Calculated properties

sodium silver chloride (NaAg2Cl5) (Cmcm, no. 63) / r2SCAN+rVV10 / mean electron effective mass: 1.30 m_e
CrO13Pb4Sb3 (R3m, no. 160) / r2SCAN+U / mean electron effective mass: 0.31 m_e
AcBrCrO4 (C2/m, no. 12) / DFT-r2SCAN / mean electron effective mass: 12.00 m_e
La2AgCuO2S2 (P-4m2) / DFT-r2SCAN / mean electron effective mass: 0.43 m_e